With PBEsol, we obtain for ScCoO3 (Pnma) (at p = 3 GPa) an enthalpy relative to the P4mm structure of -444.5 meV/atom.